Q: What does transition-state theory on optB88-vdW//r2SCAN+rVV10 give for the reaction O-[C3H9Si]* + MoO2Cl2 → O-MoO2Cl* + [C3H9Si]Cl at a full inhibitor layer of (dimethylamino)trimethylsilane (bound by SiMe3(NMe2) + H* → SiC3H9* + C2H7N; 3.4 per nm²) on amorphous InGaZnO4 with 6.9 OH per nm² (1.16 nm² cell, gas at 10 Pa) (remark: not checked against measurements; one patch of a glass that a learned potential made; the slab has a lower form; with estimated vibrations)?
A: The Arrhenius activation energy of the reaction from the adsorbed state (400 °C) is 2.07 eV, the log10 of the rate constant of the reaction from the adsorbed state in s⁻¹ (400 °C) is -5.2, the log10 of the reverse rate constant in s⁻¹ (400 °C) is 10.2 and the log10 of the reaction probability per collision (400 °C) is -19.7.